At the r2SCAN level, Sc3PS2 (Immm) (anion: S) shows a ΔE_rxn for hydrolytic decomposition yielding H2S of -1.90 eV per H₂O. At the r2SCANh level, GeSi2S6 (C2/c, No. 15) (anion: S) shows a ΔE_rxn for hydrolytic decomposition yielding H2S of -1.25 eV per H₂O.